DFT results

* Ag2Al5 (space group C2/m): HSE calculated band gap 0.0 eV
* Ti₂NbVO₈ (space group P2/m, no. 10): r²SCAN volume 11 Å³ per atom
* Ba3SiSe (space group Imma): MACE-MPA-0+D3(BJ) (machine-learned potential) bulk modulus 29 GPa
* Ta6Mo (space group I4/mmm), at 6 GPa: r²SCAN volume 17 Å³ per atom
* Fe₂As₂O₇ (space group P2₁/c, no. 14): GGA-PBEsol mean distance from the As site to its 4 nearest neighbours 1.736 Å
* Bi9Se4S2 (space group P-1): GGA-PBEsol density of states within about 0.4 eV of the Fermi level 0.379 states/eV per atom
* CeCu₂BiO₂Se₂ (space group P4mm, no. 99): PBEsol+U calculated band gap 0.0 eV
* Na₂BaMnP₂O₈ (space group P3̄m1, no. 164): r²SCAN formation energy -2.7 eV per atom
* Ir₅Al₇ (space group P3m1, no. 156): HSE calculated band gap 0.0 eV
* SrCaSnPbTe4 (space group P2/m), +3% uniaxial strain along [010]: GGA-PBEsol volume 34 Å³ per atom
* Ti₂MnFePt₂Al₂ (space group P4̄m2, no. 115): GGA-PBEsol formation energy -0.7 eV per atom
* NaB₆C (space group Amm2, no. 38), +1% biaxial strain parallel to (001): GGA-PBEsol energy relative to the unstrained cell 2.145 meV/atom, mean in-plane stress, positive in tension 4.389 GPa
* Sc₃CoIn (space group P6₃/mmc, no. 194), -0.8% uniaxial deformation along [11̄00]: MACE-MPA-0 (machine-learned potential) volume 21 Å³ per atom
* Ti₂Cu₂Co₂ZnAl (space group P4̄m2, no. 115), at the lattice parameters of Ti₂Ir₂Co₂ZnAl: r2SCAN+rVV10 density of states within about 0.2 eV of the Fermi level 0.900 states/eV per atom
* Ge2SnSiO8 (space group Imm2): HSE06@PBE calculated smallest direct gap 3.732 eV
* Si₂GeSn (space group P2/m, no. 10), +1.5% biaxial strain parallel to (010): r²SCAN energy relative to the unstrained cell 4.855 meV/atom, mean in-plane stress, positive in tension 2.255 GPa